Task: estimate the r2SCAN result for W3TaSe8 (Pmm2) (remark: doubtful: it includes the strain energy of another functional's geometry).
Answer: energy of formation -0.7 eV per atom